rVV10 gives C₄H₁₀Se in P2₁ (external pressure of 1 GPa) an electron effective mass of 0.94 m₀.